Computed values

an SnS-type monolayer of SnSe, at -2% strain along the armchair axis with the other axis held, uniform polarization reversal at fixed lattice, s is the path length over all atoms by r2SCAN+rVV10 (remark: not checked against measurements) -> energy change from the start of the path to s = 0.08 Å 3.9 meV per 4-atom cell, energy change from the start of the path to s = 0.17 Å 17.4 meV per 4-atom cell, energy change from the start of the path to s = 0.24 Å 27.5 meV per 4-atom cell, energy change from the start of the path to s = 0.36 Å 37.1 meV per 4-atom cell, energy change from the start of the path to s = 0.42 Å 37.3 meV per 4-atom cell